LDA predicts that IrPdNi2Si2Ge2 (No. 6) ((001) biaxial strain, ε = -0.75%) has a density of states within about 0.2 eV of the Fermi level of 0.304 states/eV per atom.
PBE+D3(BJ) gives low cristobalite (SiO2) (remark: doubtful: it includes the strain energy of another functional's geometry) an energy relative to the I-4m2 structure of -60.60 meV/atom.
PBEsol gives matlockite-type BaFBr a static permittivity of 8.7.
PBEsol gives cubic perovskite SrSnO3 (remark: doubtful) a static permittivity of 77.1. Experiment gives SrSnO3 (perovskite, Pnma) a static permittivity of 18 (ceramic, 293 K, at 1 MHz).